First-principles data

When Li2TaNbO6 in R3, #146 is calculated with PET-MAD-S 1.6 (machine-learned potential), the volume is 10.5 Å³ per atom.